First-principles data

r²SCAN run on N1 V2 W1 (C2/m) finished: electron-phonon resistivity at 300 K = 25.6 micro-ohm cm